r²SCAN run on calcium lead oxide (Ca2Pb3O8) (space group C2/m, monoclinic) finished: bulk elastic modulus = 45 GPa
r²SCAN run on ScMg7N2 (space group P-3m1) finished: bulk elastic modulus = 60 GPa
rev-vdW-DF2 run on InSiSe3 (space group R-3) finished: total magnetic moment per atom = 0.0 Bohr magnetons per atom
Boltzmann equation in the hybrid HSE06 run on MnRh2O4 (space group P2/m) (remark: without scattering by spins) finished: lattice thermal conductivity anisotropy ratio κ_max/κ_min at room temperature (BTE, HSE06) = 4.84, lattice thermal conductivity along the least conductive direction at room temperature (BTE, HSE06) = 3.04 W/m·K, orientation-averaged phonon thermal conductivity at room temperature calculated with the HSE06 hybrid functional = 10.0 W/m·K
PBE0 run on LuBO3 (space group Cmcm, orthorhombic) finished: total magnetic moment per atom = 0.0 Bohr magnetons per atom
r²SCAN run on cadmium gold aluminum sulfide (Cd2AuAlS4) (space group I-42m, tetragonal) finished: cell volume per atom = 23 Å³/atom
r²SCAN run on cerium hafnium oxide (CeHfO4) (space group I41/a, tetragonal) finished: ρ_calc = 8.50 g/cm³, energy above the convex hull of competing phases = 70 meV per atom, cohesive energy Ec = 7.31 eV atom⁻¹
r²SCAN run on (10-11)-oriented Ti6ON surface (space group P-31c, trigonal) finished: γ_surf = 2.4 J/m^2
r²SCAN run on Ti-Ni-Pd compound TiNiPd2 (space group P4/mmm, tetragonal) finished: root mean square Fermi velocity = 3.77 10⁵ m/s, ωp,a = 2.66 eV, b-axis plasma frequency = 2.66 eV, ωp (E ∥ c) = 2.59 eV
r²SCAN run on LiTb4Ga6Al6 (space group Im-3m) finished: bulk elastic modulus = 73 GPa
r2SCAN+rVV10 run on (1-14)-oriented Sm2Hg2W3O16S surface (space group P1, triclinic) (remark: perhaps lowered by a distortion) finished: γ_surf = 0.6 J/m^2
r2SCAN+U+rVV10 run on calcite-type VBO3 finished: shear modulus μ = 98 GPa, elastic modulus (E) = 254 GPa
r²SCAN run on Sr4Sn3O10 (space group I4/mmm) finished: cell volume per atom = 14 Å³/atom
r²SCAN run on sodium strontium silicide (NaSr3Si4) (space group Pmm2, orthorhombic) finished: formation energy per atom = -0.4 eV atom⁻¹
r2SCAN+rVV10 run on CuAgAsP3 (space group P21) finished: bulk elastic modulus = 79 GPa
r²SCAN run on titanium molybdenum carbide (TiMo2C3) (space group R-3m, rhombohedral) finished: ρ_calc = 7.55 g/cm³, energy above the convex hull of competing phases = 57 meV per atom, cohesive energy Ec = 6.89 eV atom⁻¹, DOS at the Fermi level = 0.33 per eV per atom
r2SCAN+rVV10 with independent particles and HSE06's gap run on tin niobium oxide (SnNbO4) (space group Cm, monoclinic) finished: variation of the optical absorption onset with polarisation = 0.29 eV, IPA optical dielectric constant = 5.49, maximum theoretical power conversion efficiency (PCE) of a solar absorber layer 500 nm thick = 12.3 %, α(589 nm) = 0.00 per μm
r2SCAN+rVV10 run on neodymium hafnium sulfide (NdHf3S6) (space group I41/amd, tetragonal) finished: shear modulus μ = 47 GPa, elastic modulus (E) = 116 GPa
r²SCAN run on Zr4N3 (space group Pm-3m) finished: ρ_calc = 7.02 g/cm³, energy above the convex hull of competing phases = 79 meV per atom, cohesive energy Ec = 6.92 eV atom⁻¹, DOS at the Fermi level = 0.66 per eV per atom
PBEsol, with HSE06's band energies run on hexagonal antiperovskite BiBa3N, carriers: holes finished: μh (best axis, full matrix elements) = 220 cm² V⁻¹ s⁻¹, ab-plane hole mobility μh for tetragonal, trigonal or hexagonal symmetry = 220 cm² V⁻¹ s⁻¹, c-axis hole mobility (tetragonal, trigonal or hexagonal crystal) = 160 cm² V⁻¹ s⁻¹, μ(m*_DOS/m0)^(3/2) for holes = 45 cm² V⁻¹ s⁻¹, hole momentum relaxation time = 32 fs, absolute value of the Seebeck coefficient S at p = 10¹⁸ cm⁻³ (p-type, same model) = 350 μV K⁻¹
r²SCAN run on BeSiS3 (space group P42/mcm), temperature: 300 finished: lattice thermal conductivity along the most conductive direction at room temperature (BTE, r2SCAN) = 20.11 W/m·K, κL (avg., isotopically pure, 300 K, r2SCAN-BTE) = 18.60 W/m·K, τ_4ph⁻¹/τ_tot⁻¹ for heat-carrying modes (r2SCAN-BTE, T = 300 K) = 5.2 %, phonon mean free path at which the normalized cumulative κL reaches 0.5 (BTE with r2SCAN, T = 300 K) = 81.0 nm, lattice thermal conductivity κa at room temperature from r2SCAN BTE calculations = 17.13 W/m·K, lattice thermal conductivity along the b axis at room temperature (BTE, r2SCAN) = 17.13 W/m·K
r²SCAN run on CoTi3I2 (space group P63mc) finished: formation energy per atom = -0.3 eV atom⁻¹
HSE06 run on iron tantalum telluride (FeTaTe3) (space group P21/m, monoclinic) finished: calculated band gap Eg = 0.3 eV
r²SCAN run on ZrRu2 (space group P63/mmc), (10-10) surface finished: work function = 3.8 eV
r²SCAN run on silver magnesium fluoride (Ag2MgF8) (space group P21/c, monoclinic) finished: bulk elastic modulus = 31 GPa
r2SCAN, of the electrons alone, at long wavelengths run on lithium iodide (Li7I8) (space group C2, monoclinic) finished: double refraction = 0.136, real part of the refractive index = 1.784
HSE06 with spin-orbit coupling run on PbC2N2H7I2Br (space group P1, triclinic) finished: linear-in-k spin-splitting parameter of the valence band edge from HSE06 = 0.41 eV Å, HSE06 linear spin-splitting constant α_CBM = 1.68 eV Å, HSE06-calculated overall uniaxial share of spin polarisation at the conduction band edge = 55 %, Eg^dir − Eg (HSE06+SOC) = 0.00 eV, overall weight of one spin axis in the VB-edge spin texture with the HSE06 hybrid functional = 55 %, HSE06 VBM valley splitting = 0.000 meV
r2SCAN+rVV10 run on scandium indium selenide (ScInSe2) (space group R-3m, rhombohedral), (0001) surface finished: ionization potential (IP) = 4.3 eV
r²SCAN run on Ca3SrSb4S8F4 (space group P1, triclinic) finished: electronic part of the relative permittivity at the r²SCAN level = 7.10
HSE06 run on K2Hf3O8 (space group C2/m, monoclinic) finished: formation energy per atom = -2.9 eV atom⁻¹
r2SCAN+rVV10 run on K-Pt-Au compound K3PtAu3 (space group Cmcm, orthorhombic) finished: cell volume per atom = 27 Å³/atom
r²SCAN run on (01-18)-oriented ScAgGeSe3 surface (space group R3m, rhombohedral) finished: γ_surf = 0.3 J/m^2